Computed values

| compound | symmetry | functional | remark | result |
|---|---|---|---|---|
| tetragonal Cu<sub>2</sub>CdI<sub>4</sub> | P-42m, no. 111 | GFN1-xTB (tight binding) | - | elastic constant C13 17.17 GPa; elastic constant C33 33.30 GPa; elastic constant C44 13.42 GPa; Poisson's ratio (Hill average) 0.294; longitudinal speed of sound in a polycrystal 2.647 km/s; transverse speed of sound in a polycrystal 1.429 km/s |
| hexagonal NaBeP | P-6m2, no. 187 | GGA-PBEsol | - | elastic constant C13 5.38 GPa; elastic constant C33 74.38 GPa; elastic constant C44 13.68 GPa; Poisson's ratio (Hill average) 0.231; longitudinal speed of sound in a polycrystal 7.006 km/s; transverse speed of sound in a polycrystal 4.143 km/s |
| rhombohedral Hf<sub>2</sub>InN | R3m, no. 160 | GGA-PBEsol | - | elastic constant C13 103.6 GPa; elastic constant C33 254.6 GPa; elastic constant C44 94.53 GPa; Drude plasma energy (mean over directions) 3.903 eV; Drude plasma energy (in the basal plane) 4.285 eV; Drude plasma energy (along c) 2.995 eV |
| tetragonal Au<sub>2</sub>In | I4/mmm, no. 139 | AM05 | - | elastic constant C13 104.9 GPa; elastic constant C33 232.9 GPa; elastic constant C44 23.57 GPa; Poisson's ratio (Hill average) 0.420; longitudinal speed of sound in a polycrystal 3.004 km/s; transverse speed of sound in a polycrystal 1.117 km/s |
| trigonal Pb<sub>2</sub>ZnI<sub>6</sub> | P-31m, no. 162 | rVV10 | - | elastic constant C13 10.47 GPa; elastic constant C33 23.42 GPa; elastic constant C44 4.78 GPa; Poisson's ratio (Hill average) 0.327 |
| trigonal BTeF | P3m1, no. 156 | rev-vdW-DF2 | - | elastic constant C13 5.09 GPa; elastic constant C33 27.34 GPa; elastic constant C44 8.08 GPa; Poisson's ratio (Hill average) 0.197 |
| rhombohedral NaGeP | R3m, no. 160 | GGA-PBEsol | - | elastic constant C13 15.81 GPa; elastic constant C33 66.11 GPa; elastic constant C44 15.89 GPa; Poisson's ratio (Hill average) 0.234; longitudinal speed of sound in a polycrystal 4.927 km/s; transverse speed of sound in a polycrystal 2.903 km/s |
| tetragonal Li<sub>4</sub>HfS<sub>4</sub> | I-42m, no. 121 | optB88-vdW | - | elastic constant C13 17.74 GPa; elastic constant C33 29.40 GPa; elastic constant C44 11.93 GPa; Poisson's ratio (Hill average) 0.275; longitudinal speed of sound in a polycrystal 3.962 km/s; transverse speed of sound in a polycrystal 2.208 km/s |
| BeCd4S5 | I-4m2 | GGA-PBEsol | - | elastic constant C13 59.20 GPa; elastic constant C33 93.41 GPa; elastic constant C44 28.43 GPa; Poisson's ratio (Hill average) 0.354; longitudinal speed of sound in a polycrystal 4.537 km/s; transverse speed of sound in a polycrystal 2.155 km/s |
| Sn2GeSi5 | P-42m | HISS | - | elastic constant C13 53.83 GPa; elastic constant C33 143.5 GPa; elastic constant C44 69.12 GPa; Poisson's ratio (Hill average) 0.218; Vickers hardness (empirical estimate) 8.698 GPa; longitudinal speed of sound in a polycrystal 6.322 km/s |
| rhombohedral Ti<sub>2</sub>GaN | R-3m, no. 166 | GGA-PBEsol | - | elastic constant C13 100.5 GPa; elastic constant C33 297.8 GPa; elastic constant C44 99.74 GPa; Drude plasma energy (mean over directions) 3.613 eV; Drude plasma energy (in the basal plane) 3.573 eV; Drude plasma energy (along c) 3.692 eV |
| In2Ga2S3Se | R3m | HSE06+D3(BJ) | - | elastic constant C13 14.62 GPa; elastic constant C33 49.03 GPa; elastic constant C44 12.87 GPa; Poisson's ratio (Hill average) 0.259 |
| CaAl2C2 | P-3m1 | r²SCAN | - | elastic constant C13 47.67 GPa; elastic constant C33 260.6 GPa; elastic constant C44 110.3 GPa; Poisson's ratio (Hill average) 0.158; longitudinal speed of sound in a polycrystal 9.784 km/s; transverse speed of sound in a polycrystal 6.237 km/s |
| rhombohedral B<sub>7</sub>NP<sub>6</sub> | R3, no. 146 | GGA-PBEsol | - | elastic constant C13 51.37 GPa; elastic constant C33 461.3 GPa; elastic constant C44 162.0 GPa; Poisson's ratio (Hill average) 0.141; Vickers hardness (empirical estimate) 26.50 GPa; longitudinal speed of sound in a polycrystal 11.67 km/s |
| trigonal InSnSb | P3m1, no. 156 | rev-vdW-DF2 | - | elastic constant C13 28.44 GPa; elastic constant C33 46.22 GPa; elastic constant C44 27.16 GPa; Poisson's ratio (Hill average) 0.259; longitudinal speed of sound in a polycrystal 3.022 km/s; transverse speed of sound in a polycrystal 1.723 km/s |
| ZnInAlTe4 | I-4 | HISS+SOC | - | elastic constant C13 25.30 GPa; elastic constant C33 50.05 GPa; elastic constant C44 27.67 GPa; Poisson's ratio (Hill average) 0.245; longitudinal speed of sound in a polycrystal 3.335 km/s; transverse speed of sound in a polycrystal 1.937 km/s |
| tetragonal Al<sub>4</sub>PBiSb<sub>2</sub> | P-4m2, no. 115 | HSE06 | - | elastic constant C13 43.60 GPa; elastic constant C33 89.97 GPa; elastic constant C44 42.21 GPa; Poisson's ratio (Hill average) 0.260; longitudinal speed of sound in a polycrystal 4.854 km/s; transverse speed of sound in a polycrystal 2.763 km/s |
| Ba2CaAl | P4/mmm | GGA-PBEsol | - | elastic constant C13 12.59 GPa; elastic constant C33 16.38 GPa; elastic constant C44 16.02 GPa; Drude plasma energy (mean over directions) 2.678 eV; Drude plasma energy (in the basal plane) 2.990 eV; Drude plasma energy (along c) 1.905 eV |
| KNaSn2Cl6 | R3 | GGA-PBEsol | - | elastic constant C13 10.12 GPa; elastic constant C33 15.15 GPa; elastic constant C44 5.01 GPa; Poisson's ratio (Hill average) 0.395; longitudinal speed of sound in a polycrystal 2.462 km/s; transverse speed of sound in a polycrystal 1.024 km/s |
| VRuCo2 | P4/mmm | SOGGA | - | elastic constant C13 214.3 GPa; elastic constant C33 445.1 GPa; elastic constant C44 218.2 GPa; Poisson's ratio (Hill average) 0.272; longitudinal speed of sound in a polycrystal 7.120 km/s; transverse speed of sound in a polycrystal 3.985 km/s |
| TiNbP2 | R3m | GGA-PBEsol | - | elastic constant C13 141.1 GPa; elastic constant C33 253.9 GPa; elastic constant C44 131.5 GPa; Drude plasma energy (mean over directions) 3.894 eV; Drude plasma energy (in the basal plane) 3.691 eV; Drude plasma energy (along c) 4.273 eV |
| Nb2CuC | R-3m | GGA-PBEsol | - | elastic constant C13 131.5 GPa; elastic constant C33 244.7 GPa; elastic constant C44 95.79 GPa; Poisson's ratio (Hill average) 0.290; longitudinal speed of sound in a polycrystal 6.251 km/s; transverse speed of sound in a polycrystal 3.401 km/s |
| WVS3Se | P3m1, no. 156 | rVV10 | - | elastic constant C13 13.51 GPa; elastic constant C33 57.13 GPa; elastic constant C44 11.75 GPa; largest spin moment on one atom 0.771 μB; Poisson's ratio (Hill average) 0.253 |
| tetragonal Li<sub>2</sub>SrTiO<sub>4</sub> | I-42m, no. 121 | BEEF-vdW | - | elastic constant C13 46.23 GPa; elastic constant C33 87.39 GPa; elastic constant C44 32.88 GPa; Poisson's ratio (Hill average) 0.293; longitudinal speed of sound in a polycrystal 5.896 km/s; transverse speed of sound in a polycrystal 3.189 km/s |
| tetragonal AgAu<sub>2</sub>In | P4/mmm, no. 123 | r²SCAN | - | elastic constant C13 113.5 GPa; elastic constant C33 128.6 GPa; elastic constant C44 40.35 GPa; Poisson's ratio (Hill average) 0.435; longitudinal speed of sound in a polycrystal 3.096 km/s; transverse speed of sound in a polycrystal 1.047 km/s |
| tetragonal W<sub>3</sub>Ti | P4/mmm, no. 123 | r²SCAN | - | elastic constant C13 210.2 GPa; elastic constant C33 374.0 GPa; elastic constant C44 60.14 GPa; Poisson's ratio (Hill average) 0.374; longitudinal speed of sound in a polycrystal 4.757 km/s; transverse speed of sound in a polycrystal 2.137 km/s |
| tetragonal Na<sub>3</sub>TaSe<sub>4</sub> | I-42m, no. 121 | GGA-PBEsol | - | elastic constant C13 17.49 GPa; elastic constant C33 24.05 GPa; elastic constant C44 3.60 GPa; Poisson's ratio (Hill average) 0.413; longitudinal speed of sound in a polycrystal 2.615 km/s; transverse speed of sound in a polycrystal 1.006 km/s |
| rhombohedral Ba<sub>2</sub>PI | R-3m, no. 166 | GGA-PBEsol | - | elastic constant C13 20.00 GPa; elastic constant C33 41.35 GPa; elastic constant C44 17.92 GPa; Poisson's ratio (Hill average) 0.273; longitudinal speed of sound in a polycrystal 3.251 km/s; transverse speed of sound in a polycrystal 1.815 km/s |
| tetragonal TaIrAuNi | I-4m2, no. 119 | GGA-PBEsol | - | elastic constant C13 209.0 GPa; elastic constant C33 402.2 GPa; elastic constant C44 132.1 GPa; Poisson's ratio (Hill average) 0.317; longitudinal speed of sound in a polycrystal 4.824 km/s; transverse speed of sound in a polycrystal 2.498 km/s |
| rhombohedral TiNbC | R3m, no. 160 | GGA-PBEsol | - | elastic constant C13 115.4 GPa; elastic constant C33 273.0 GPa; elastic constant C44 10.72 GPa; Poisson's ratio (Hill average) 0.417 |
| La2Rh | R-3m | GGA-PBEsol | doubtful: it relaxed to a cell whose proportions differ from the given one's by over 8% | elastic constant C13 23.45 GPa; elastic constant C33 21.08 GPa; elastic constant C44 22.42 GPa; Drude plasma energy (mean over directions) 4.291 eV; Drude plasma energy (in the basal plane) 4.556 eV; Drude plasma energy (along c) 3.706 eV |
| trigonal HfTiSn<sub>2</sub>C<sub>4</sub> | P3m1, no. 156 | HSE06 | - | elastic constant C13 84.81 GPa; elastic constant C33 279.2 GPa; elastic constant C44 44.93 GPa; Poisson's ratio (Hill average) 0.313; longitudinal speed of sound in a polycrystal 5.877 km/s; transverse speed of sound in a polycrystal 3.067 km/s |